Sr3RhGe3 (space group No. 63) by DFT-r2SCAN → reflection dip wavelength λ_dip 410 nm, minimum reflectance of the dip 38 %
MgPt2Au (space group No. 123) by DFT-r2SCAN → reflection dip wavelength λ_dip 520 nm, minimum reflectance of the dip 56 %
Mg5NiCu4 (space group No. 123) by DFT-r2SCAN → reflection dip wavelength λ_dip 660 nm, minimum reflectance of the dip 70 %
TiNi2Cu2 (space group No. 71) by DFT-r2SCAN → reflection dip wavelength λ_dip 600 nm, minimum reflectance of the dip 54 %
ZrInAl2 (space group P4/mmm) by DFT-r2SCAN → reflection dip wavelength λ_dip 610 nm, minimum reflectance of the dip 44 %
TiVMoGa (space group No. 216) by DFT-r2SCAN → reflection dip wavelength λ_dip 540 nm, minimum reflectance of the dip 53 %
SrLa3Mn4O12 (space group No. 229) by r2SCAN+U → reflection dip wavelength λ_dip 480 nm, minimum reflectance of the dip 4 %
Sc5MgRh6 (space group No. 71) by DFT-r2SCAN → reflection dip wavelength λ_dip 410 nm, minimum reflectance of the dip 30 %
Mg2WB6 (space group No. 191) by DFT-r2SCAN → reflection dip wavelength λ_dip 620 nm, minimum reflectance of the dip 26 %
ScMgPd2Al2 (space group No. 164) by DFT-r2SCAN → reflection dip wavelength λ_dip 520 nm, minimum reflectance of the dip 44 %
Mg2Ag2Zn (space group No. 12) by DFT-r2SCAN → reflection dip wavelength λ_dip 610 nm, minimum reflectance of the dip 66 %
TaNb5Ru6 (space group Cmmm) by DFT-r2SCAN → reflection dip wavelength λ_dip 550 nm, minimum reflectance of the dip 54 %
Y6BiSb2As3 (space group No. 12) by r2SCAN+rVV10 → reflection dip wavelength λ_dip 500 nm, minimum reflectance of the dip 34 %
Sc5MgRu6 (space group No. 71) by DFT-r2SCAN → reflection dip wavelength λ_dip 560 nm, minimum reflectance of the dip 27 %
Pa3Be2Si4 (space group C2/m) by DFT-r2SCAN → reflection dip wavelength λ_dip 610 nm, minimum reflectance of the dip 42 %
BaPdZnSb2 (space group No. 129) by r2SCAN+rVV10 → reflection dip wavelength λ_dip 550 nm, minimum reflectance of the dip 38 %